Computed values

When one impact of a neutral 15 eV Ar atom on bare (100) face of Ge with tilted dimers in p(2×2) periodicity (impact along the surface normal, target point offset 0.1 Å from the highest Ge, lateral distances 0.10 Å to top Ge and 1.87 Å to subsurface Ge (1.6 Å deep), substrate temperature 0 K) is calculated with r²SCAN molecular dynamics (remark: the slab is thin for this impact; one trajectory, not a mean), the largest depth attained by Ar along the inward normal from the uppermost host atom (negative above it) is -1.39 Å.

We ran r²SCAN molecular dynamics on one impact of a neutral 25 eV Ar atom on SiO2 α-quartz (0001) with 9.7 geminal Si–OH per nm², following replacement of 9.7 OH per nm² with F (incident at 0° to the surface normal, trajectory 1.19 Å from F (height 1.3 Å above the top) and 1.39 Å from a top-level Si, 0 K slab) (remark: one trajectory, not a mean) and found that its largest depth attained by Ar along the inward normal from the uppermost host atom (negative above it) is 0.06 Å, its distance of closest approach between the projectile and any F atom is 1.74 Å, its distance of closest approach between the projectile and any O atom is 1.85 Å, its distance of closest approach between the projectile and any Si atom is 1.99 Å, its highest recoil energy among the slab's silicon atoms is 2.78 eV and its highest recoil energy among the slab's oxygen atoms is 5.15 eV.

When one impact of a neutral 50 eV Ar atom on rearranged form of bare β-Si3N4(0001) (incident along the normal, aimed at a point 0.1 Å from the middle of the widest gap between the top atoms, on a line that passes 0.24 Å from N 1.7 Å below the top and 1.54 Å from Si 1.9 Å below the top, slab at 0 K) is calculated with r²SCAN molecular dynamics (remark: the slab is thin for this impact; one trajectory, not a mean), the largest depth attained by Ar along the inward normal from the uppermost host atom (negative above it) is 3.38 Å.